First-principles data

Within MACE-MPA-0+D3(BJ) (machine-learned potential), tetragonal double perovskite GaO₆SbSr₂(100) surface (8.3 Å thick) is found to have a γ_surf of 1.38 J/m².